Simulation summary

OH-terminated α-cristobalite SiO2(101) with 4.9 OH nm⁻² as single silanols, reaction Al-O-H* + SiMe3(NMe2) → Al-O-SiMe3* + HNMe2 (next cycle's ligand exchange; following O-H* + AlMe3 → O-AlMe2* + CH4 and then O-AlMe2* + H2O → O-AlMe(OH)* + CH4 and then O-AlMe(OH)* + H2O → O-Al(OH)2* + CH4; the grafted Al is bonded to one O and one OH of the surface), calculated in a cell of 1.63 square nanometers | HSE06-D3(BJ)//r2SCAN+rVV10 (remark: the starting surface has a lower form) | calculated thin-slab Eg including surface states prior to reaction 7.22 eV | pre-reaction HOMO level of the slab relative to E_vac -8.48 eV | vacuum-referenced LUMO level of the slab prior to the reaction -1.26 eV | calculated thin-slab band gap with surface states for the product surface after any gaseous product has desorbed 6.26 eV | highest occupied level of the slab relative to the vacuum level after the reaction and removal of any gaseous product -7.70 eV | vacuum-referenced LUMO level of the slab after the step and desorption of any gaseous product -1.44 eV